HSE predicts that Hf<sub>15</sub>NbO<sub>32</sub> (P1) has a calculated bandgap energy of 1.9 eV.
QSGW with the vertex gives GeInS<sub>3</sub> (P-31m) a bandgap E<sub>g</sub> (QSGW + vertex) of 2.29 eV and a vertex-corrected QSGW direct band gap of 2.98 eV.